CuPt$_4$Mo (C2/m) / DFT (r2SCAN) / DOS(E$_F$): 0.67 per eV per atom
Al$_4$Au$_8$Ca (I4/mmm) / DFT (r2SCAN) / DOS(E$_F$): 0.29 per eV per atom